DFT results

1. amorphous SiO2 with 4.1 OH/nm², band of the torsion of OH bonded to Si (one mode per cell) at the reacting site before the step O-H* + Si(nPr)(OMe)3 → O-Si(OMe)3* + C3H8, lateral cell size 1.5 nm²: rev-vdW-DF2 (remark: such values missed their lab check in r2SCAN+rVV10; one small patch, and a learned potential made the glass; less sure, as it couples to atoms that were held) harmonic wavenumber 508 cm-1